Task: estimate the r²SCAN+rVV10 result for Cd1 S1 Se4 Zn4 [Imm2].
Answer: formation energy -0.82 eV per atom

Task: estimate the DFT-r2SCAN result for Cu [Fm-3m].
Answer: formation energy 0.00 eV per atom

Q: What does DFT-r2SCAN give for Ca$_3$Ga$_3$NbSi$_2$O$_{14}$ (CNGS) [P321]?
A: The formation energy is -2.87 eV per atom.

Q: What does DFT-r2SCAN give for O10 Sn3 Ti2 [Cmm2]?
A: The formation energy is -2.42 eV per atom.

Task: estimate the DFT-r2SCAN result for NdCo9Ga4 [I4/mcm].
Answer: formation energy -0.17 eV per atom

Q: What does r²SCAN+rVV10 give for As1 Sb3 Te6 [Cm]?
A: The formation energy is -0.09 eV per atom.

Q: What does r²SCAN+U give for Li2GeVO5 [P4/nmm]?
A: The formation energy is -2.31 eV per atom.

Task: estimate the r²SCANh result for Hg1 Mg7 O12 Zn4 [P3m1].
Answer: formation energy -2.23 eV per atom

Task: estimate the DFT-r2SCAN result for Ca1 Mg5 O6 [C2/m].
Answer: formation energy -2.97 eV per atom

Q: What does r²SCAN+rVV10 give for As1 Se3 Tl1 [R3m]?
A: The formation energy is -0.12 eV per atom.

Task: estimate the DFT-r2SCAN result for Mg1 O3 Pb1 Sn1 [Pnma] (spin-paired calculation).
Answer: formation energy -1.79 eV per atom

Task: estimate the DFT-r2SCAN result for V3Si2O8 [P21/c].
Answer: formation energy -2.73 eV per atom

Task: estimate the DFT-r2SCAN result for Ag40 F1 Mg16 Sn8 [Cm] (spin-paired calculation).
Answer: formation energy -0.14 eV per atom

Task: estimate the r²SCAN+U+rVV10 result for Cr2 O11 Ta2 [R$\bar{3}$m].
Answer: formation energy -2.26 eV per atom

Task: estimate the r²SCAN+rVV10 result for Nb1 Pd2 Te3 [P2$_1$/m].
Answer: formation energy -0.47 eV per atom

Task: estimate the DFT-r2SCAN result for Nb1 Ta6 [R$\bar{3}$].
Answer: formation energy 0.00 eV per atom

Task: estimate the DFT-r2SCAN result for Ag3 Bi1 Se4 [C2/m].
Answer: formation energy -0.18 eV per atom

Q: What does r²SCANh give for Ba15 Ca1 O40 Te8 [P1]?
A: The formation energy is -2.26 eV per atom.

Q: What does DFT-HSE06 give for Mg3 Se1 Te2 [Cmc2$_1$]?
A: The formation energy is -1.16 eV per atom.

Task: estimate the DFT-HSE06 result for Be1 Cd1 Te2 [Pna2$_1$].
Answer: formation energy -0.52 eV per atom

Q: What does r²SCAN+rVV10 give for Cd7 Ir1 Sb32 Sn16 Zn8 [P$\bar{4}$]?
A: The formation energy is -0.04 eV per atom.

Q: What does DFT-r2SCAN give for Al1 B6 Ti2 [P6/mmm]?
A: The formation energy is -0.72 eV per atom.

Task: estimate the DFT-r2SCAN result for kirchhoffite (CsSi$_2$BO$_6$).
Answer: formation energy -2.86 eV per atom

Q: What does DFT-r2SCAN give for γ2-Mn$_5$Al$_8$ [R3m]?
A: The formation energy is -0.18 eV per atom.
Experimentally, it has a formation enthalpy of -40.8 kcal/mol (298 K).